Computed values

compound	space group	system	functional	remark	result
ordered Sr₀.₂₅Ca₀.₇₅O	Pm-3m	Rb dopant on a Sr site, 1 in 8	r²SCAN+D3(BJ)	-	M_tot per cell 1 μB; largest atomic spin magnetic moment 0.160 μB
Ni₂SiO₄ spinel	-	Cl dopant on an O site, 1 in 16	HISS	-	M_tot per cell 15 μB
Ta₃Nb₄Fe	P4/mmm	neutral Fe monovacancy, 32-atom cell	r²SCAN	doubtful	M_tot per cell 2.263 μB
NiC₂N₂S₂	C2/m	Fe dopant on a Ni site, 1 in 4	r²SCAN+rVV10	doubtful	M_tot per cell 10 μB; largest atomic spin magnetic moment 3.273 μB
tetragonal perovskite PbTiO₃	-	Ir dopant on a Pb site, 1 in 8	r²SCAN	-	M_tot per cell 1 μB
alpha-PbO2	Pbcn	Zn substituting for Pb, 1 in 8	CAM-B3LYP	doubtful: the moment doesn't fit the electron count, so bands are partly filled on this k-mesh	M_tot per cell 2.25 μB; largest atomic spin magnetic moment 0.510 μB
3R β-CuCNS	R3m	Mo substituting for Cu, 1 in 8	PBEsol	-	M_tot per cell 1 μB; largest atomic spin magnetic moment 0.340 μB
HNiOF	R3m	Bi dopant on a Ni site, 1 in 7	mBJ	-	M_tot per cell 11 μB; largest atomic spin magnetic moment 1.822 μB
MgV₂P₂O₁₀	C2/m	neutral O monovacancy (site 1 of 4), 30-atom cell	r²SCAN	-	M_tot per cell 6 μB; largest atomic spin magnetic moment 2.056 μB
SrB2MnO6	R-3	N substituting for O, 1 in 24	EV93	-	M_tot per cell 11 μB; largest atomic spin magnetic moment 2.823 μB
Al2PAs	Pca21	neutral P vacancy, 32-atom cell	LDA	doubtful	M_tot per cell 0.187 μB; largest atomic spin magnetic moment 0.053 μB
Y₂Si₂O₇	P2₁/m	B dopant on a Si site (site 1 of 2), 1 in 8	r²SCAN	-	M_tot per cell 1 μB; largest atomic spin magnetic moment 0.376 μB
Cd₂Zn₅S₅Te₂	R3m	Cl dopant on a S site (site 1 of 5), 1 in 15	r²SCAN	doubtful	M_tot per cell 0.333 μB; largest atomic spin magnetic moment 0.020 μB
ZrTaCr₂O₈	Cmmm	S dopant on an O site (next to 2 Cr and 1 Ta), 1 in 16	HSE06	-	M_tot per cell 10 μB; largest atomic spin magnetic moment 2.751 μB
MgZnSeTe	R3m	neutral Zn vacancy, 28-atom cell	HSE06	doubtful	M_tot per cell 0.500 μB; largest atomic spin magnetic moment 0.179 μB
SrCuTeO₆	P312	neutral interstitial Li atom, 27-atom cell	HSE06	-	M_tot per cell 4 μB